(0001)-oriented trigonal Te surface in P3_121, 8.0 Å thick film by PBEsol+D3 (remark: doubtful: it includes the strain energy of another functional's geometry) → surface energy per unit area 0.97 J/m²
(10-10)-oriented C14 Laves phase Mg2Cu3Si surface, 4.3 Å thick film by PET-MAD-S 1.6 (machine-learned potential) → surface energy per unit area 1.38 J/m²
(010)-oriented In2GaAsSb2 surface in Imm2, 6.7 Å thick film by PET-OMAD-S+D3(BJ) (machine-learned potential) → surface energy per unit area 0.71 J/m²
(110)-oriented Sc2InGaN4 surface in P4/mmm, 11.2 Å thick film by DFT-LDA (remark: doubtful: it includes the strain energy of another functional's geometry) → surface energy per unit area 1.16 J/m²
(110)-oriented AuInSn surface in C2/m, 10.7 Å thick film by r2SCAN meta-GGA → surface energy per unit area 0.58 J/m²
(100)-oriented ordered Sc0.8Al0.2N surface in C2/m, 13.6 Å thick film by DFT-LDA (remark: doubtful: it includes the strain energy of another functional's geometry) → surface energy per unit area 3.67 J/m²
ScGaN2 in R-3m, (11-20) surface, 7.8 Å film by DFT (PBEsol) → surface energy per unit area 2.39 J/m²
(001)-oriented Fe2As surface in P4/nmm, 17.3 Å thick film by PET-OMat-S (machine-learned potential) → surface energy per unit area 0.74 J/m²
(001)-oriented scheelite-type PbWO4 surface, 8.7 Å thick film by PET-OMat-S (machine-learned potential) → surface energy per unit area 0.25 J/m²
InN in F-43m, (110) surface, 8.8 Å film by DFT (PBEsol) → surface energy per unit area 1.47 J/m²
(11-20)-oriented rhombohedral Sb surface, 8.8 Å thick film by PET-OMAD-S (machine-learned potential) → surface energy per unit area 0.38 J/m²
(100)-oriented PdNiGe2 surface in Pmn2_1, 3.5 Å thick film by SevenNet-0 (machine-learned potential) → surface energy per unit area 0.88 J/m²
(110)-oriented vacancy-ordered double perovskite Cs2SnCl6 surface, 7.3 Å thick film by PET-MAD-S 1.6 (machine-learned potential) → surface energy per unit area 0.12 J/m²
HfIrSi2 in Pmn21, (100) surface, 6.1 Å film by DFT (PBE) → surface energy per unit area 1.45 J/m²
(100)-oriented In2AlAs3 surface in I-4m2, 4.3 Å thick film by DFT (PBE) → surface energy per unit area 0.42 J/m²
Ge4SSeTe2 in Cm, (010) surface, 4.0 Å film by DFT (PBEsol) → surface energy per unit area 0.26 J/m²
(100)-oriented IrGa3 surface in P4_2/mnm, 6.5 Å thick film by PET-OMat-S (machine-learned potential) → surface energy per unit area 1.38 J/m²
hcp Co in P63/mmc, (10-10) surface, 8.6 Å film by DFT (PBE) → surface energy per unit area 2.28 J/m²; vs expt.: Co (β (HCP), P63/mmc): mean surface energy = 2.1 J/m²
W2MoGe2Si4 in Imm2, (010) surface, 14.7 Å film by SevenNet-l3i5 (machine-learned potential) → surface energy per unit area 2.14 J/m²
(010)-oriented TaW surface in Cmmm, 13.9 Å thick film by MACE-MPA-0 (machine-learned potential) → surface energy per unit area 2.78 J/m²
(001)-oriented WMo2 surface in Fmmm, 6.7 Å thick film by optB88-vdW (remark: doubtful: it includes the strain energy of another functional's geometry) → surface energy per unit area 3.03 J/m²
CoCu3 in Cmcm, (001) surface, 5.3 Å film by DFT (PBEsol) → surface energy per unit area 2.13 J/m²
bcc Fe in Im-3m, (001) surface, 4.3 Å film by PBE+rVV10L (remark: doubtful: it includes the strain energy of another functional's geometry) → surface energy per unit area 2.83 J/m²; vs expt.: Fe (Im-3m): mean surface energy = 2 J/m² (rounded value)
Sc2AlN3 in C2/c, (010) surface, 4.6 Å film by PET-OMat-S (machine-learned potential) → surface energy per unit area 2.69 J/m²